Simulation summary

tetragonal LaRhAsO (#129) was studied in mBEEF, where its cell volume per atom equals 18 Å³ per atom.